Simulation summary

Crystal & Symmetry & Case & Theory & Result \\
\hline
As6 Ba1 Sr8 & R-3, No. 148 & - & r2SCAN+rVV10 & V/N 33.1 Å³/atom \\
Ag1 Br6 Na5 & C2/m, No. 12 & - & r2SCAN+rVV10 shifted to the HSE06 gap & direct-transition absorption onset at α = 1 × 10⁴ cm⁻¹ 5.11 eV; computed excess of the optical onset over the energy gap 0.86 eV; direct-transition absorption onset at α = 10 × 10⁴ cm⁻¹ 5.95 eV; coefficient of direct absorption for 589 nm light 0.00 per μm; ideal solar cell efficiency for a 0.5 μm thick absorber with direct absorption only 0.0 % \\
Na2CdPd2O6 & C2/m & - & r²SCAN & electron effective mass along the b axis 1.7 m0; electron effective mass at 10° from the a axis 1.9 m0; electron m* at 10° relative to the a–b plane normal 3.5 m0 \\
Am2 F8 K1 & C2/m, No. 12 & - & r²SCAN & n(F 2p) per atom summed over filled states 5.5; centroid of the occupied F 2p PDOS (EF = 0) -4.03 eV \\
RbRaVS4 & P21/m & - & r2SCAN+rVV10 shifted to the HSE06 gap & long-wavelength index of refraction 2.27; optical dielectric constant 5.14; n at 589 nm 2.48; optical birefringence (λ → ∞) 0.105; Δn at 589 nm 0.166; direct-transition absorption onset at α = 1 × 10⁴ cm⁻¹ 2.71 eV \\
Mg2RhZn6 & P42/mnm & - & r²SCAN & average Bader volume per Mg atom 5.5 Å3; average Bader volume per Rh atom 22.0 Å3; average Bader volume per Zn atom 16.6 Å3 \\
K2 O12 Sn1 Te3 & R-3m, No. 166 & - & r²SCAN & me* in the ab plane 0.33 m0; effective mass of electrons along the crystallographic c axis 0.31 m0 \\
C1 Mg1 Sc1 Y2 & P4/mmm, No. 123 & - & r²SCAN & Sc magnetic moment 0.04 μB; Mg magnetic moment 0.06 μB \\
C14H14CdN4S2 & P2_1/c, No. 14 & - & r2SCAN+rVV10 & n(H 1s) per atom summed over filled states 0.7; band center ε_1s − E_VBM of occupied H states -5.34 eV; n(S 3p) per atom summed over filled states 4.4; band center ε_3p − E_VBM of occupied S states -1.79 eV \\
B36 C1 Si9 Y2 & Cm, No. 8 & - & r²SCAN & CBM effective mass 0.58 m0 \\
NaSr4Sb3O12 & P21/c & 121Sb Mössbauer spectrum & r²SCAN & mean isomer shift δ with respect to InSb 7.10 mm/s \\
Ba2Pd6CuP & R-3m & - & r²SCAN & formation enthalpy -0.55 eV per atom \\
Ac1 F1 O2 Pb1 & P2_1/m, No. 11 & - & r²SCAN & average Bader volume per Pb atom 32.2 Å3; average Bader volume per Ac atom 23.2 Å3; average Bader volume per O atom 16.1 Å3; average Bader volume per F atom 17.7 Å3 \\
Fe2 Pt1 & Pnma, No. 62 & - & r²SCAN & shortest Fe–Fe distance 2.52 Å; minimum Fe–Pt interatomic distance 2.62 Å \\
Ba1 Cd1 O1 Te1 & P6_3mc, No. 186 & - & r2SCAN+rVV10 & average Bader volume per Ba atom 27.9 Å3; average Bader volume per Cd atom 22.1 Å3; average Bader volume per O atom 19.2 Å3; average Bader volume per Te atom 42.2 Å3 \\
Am1 Ca1 Fe1 O4 & Cmc2_1, No. 36 & - & r2SCAN+U & minimum Fe–O interatomic distance 1.96 Å; minimum Ca–O interatomic distance 2.23 Å; minimum Am–O interatomic distance 2.27 Å \\